Compound  Space group  Theory  Result
tetragonal copper dialuminide (CuAl₂)  I4/mmm  r²SCAN  density of electronic states at ε_F 0.34 per eV per atom
tetragonal Mn₂TaZr  P4/mmm  r²SCAN  average Bader volume of Zr 13.9 Å³; average Bader volume of Ta 15.3 Å³; average Bader volume of Mn 15.6 Å³
monoclinic RhAsP  P2₁/c  r²SCAN  mean atomic volume 16.2 Å³ per atom
monoclinic FeSr₃Sb₂O₉  C2/m  r²SCAN+U  density of electronic states at ε_F 0.057 per eV per atom
orthorhombic IrRh₅Sc₂  Pbam  r²SCAN  Fermi-level density of states g(E_F) in the presence of SOC 0.91 per eV per atom; cohesive energy including spin-orbit coupling 5.74 eV per atom
Mg2Zr  C2/m  r²SCAN  ε_1 at 633 nm -3.8; imaginary permittivity ε″ at 633 nm 25
antiperovskite AgMn₃N  Pm3̄m  r²SCAN  electric field gradient V_zz at Mn -4.83 ×10²¹ V/m²; electric field gradient asymmetry η at the manganese nucleus 0.00; absolute value of the nuclear quadrupole coupling constant of manganese 38.6 MHz; highest Mn NQR frequency 11.6 MHz; electric field gradient V_zz at Ag 0.00 ×10²¹ V/m²; electric field gradient V_zz at N 0.00 ×10²¹ V/m²
Sc5RhPd2  Pbam  r²SCAN  electric field gradient V_zz at Rh -15.3 ×10²¹ V/m²; electric field gradient asymmetry η at the rhodium nucleus 0.60; electric field gradient V_zz at Pd 8.20 ×10²¹ V/m²; electric field gradient asymmetry η at the palladium nucleus 0.50; absolute value of the nuclear quadrupole coupling constant of palladium 131 MHz; highest Pd NQR frequency 37.6 MHz
La3RhIn5  P-62m  r²SCAN  mean atomic volume 26.8 Å³ per atom
perovskite zinc metagermanate  Pnma  r²SCAN  absolute value of the nuclear quadrupole coupling constant of germanium 15.7 MHz; highest Ge NQR frequency 2.42 MHz
trigonal PuCdNaCl₆  P3̄1c  r²SCAN+rVV10  calculated smallest valence-to-conduction band separation at the same k-point 1.14 eV; calculated energy gap including spin-orbit interaction 1.00 eV
C4H4O5N  P-1  r²SCAN+rVV10  electron occupation of the 2p subshell per carbon atom 2.0; occupied C 2p band centre relative to the VBM -5.57 eV; electron occupation of the 1s subshell per hydrogen atom 0.4; occupied H 1s band centre relative to the VBM -7.36 eV; electron occupation of the 2p subshell per oxygen atom 4.7; occupied O 2p band centre relative to the VBM -3.56 eV
rhombohedral Yb₂SbI  R3̄m  r²SCAN+rVV10  mean atomic volume 31.7 Å³ per atom
cubic V₂CuSe₄  Fd3̄m  r²SCAN  electron occupation of the 3d subshell per copper atom 9.6; band center ε_3d − E_F of occupied Cu states -2.36 eV; electron occupation of the 3d subshell per vanadium atom 3.7; band center ε_3d − E_F of occupied V states -1.74 eV; electron occupation of the 4p subshell per selenium atom 4.6; band center ε_4p − E_F of occupied Se states -3.19 eV
CaSc2Po4  P2/m  r²SCAN+rVV10  hole effective mass along the a axis 0.21 mₑ; hole mass along the b-axis 0.23 mₑ; m_h* (⊥ ab plane) 0.77 mₑ
Ti2PdPtCu2In2  P-4m2  r²SCAN  electron occupation of the 3d subshell per copper atom 9.7; band center ε_3d − E_F of occupied Cu states -3.21 eV; electron occupation of the 5s subshell per indium atom 1.2; band center ε_5s − E_F of occupied In states -6.73 eV; electron occupation of the 5p subshell per indium atom 2.7; band center ε_5p − E_F of occupied In states -3.38 eV